Within LAK on r²SCAN geometries, a Ga atom (neighbours O at 1.78, 1.84, 1.87 and 1.90 Å; nearest metal In at 2.98 Å; 2.31 Å from the defect) at interstitial H (charge +1; as a hydroxyl; nearest metals Ga at 2.3 Å, Zn at 2.6 Å, Zn at 2.8 Å, Ga at 3.3 Å and In at 3.5 Å) in low-density a-InGaZnO4 model with ρ = 5.24 g·cm⁻³ (remark: such values missed their lab check; a learned potential made the glass) is found to have a C_Q(⁷¹Ga) of 19.4 MHz and an electric-field-gradient (EFG) asymmetry η of 0.52.